cubic diamond (C), Nb_C, charge -1, spin 1, about Td symmetry, nucleus: C with 4 C at 1.54 Å, 4.36 Å from the atom with the most spin, mean of 12 alike
functional: PBEsol on HSE06 geometries
isotropic HFCC for ¹³C: 2.45 MHz
axial component b of the carbon-13 hyperfine tensor (A∥ = a + 2b): 0.25 MHz
spin density integrated over the atom's Voronoi cell: 0.003 electrons

3C-SiC, vanadium substituting for silicon, 3C polytype, charge 0, spin 1/2, about D2d symmetry, nucleus: C with 3 Si at 1.87 to 1.88 Å and 1 V at 1.96 Å, 1.96 Å from the atom with the most spin, mean of 4 alike
functional: HSE06
isotropic HFCC for ¹³C: -19.2 MHz
axial component b of the carbon-13 hyperfine tensor (A∥ = a + 2b): 0.86 MHz
spin density integrated over the atom's Voronoi cell: -0.017 electrons
Ns↑ − Ns↓ in the atom's PAW sphere: -0.003 electrons
site-projected net spin of p character (PAW sphere): -0.020 electrons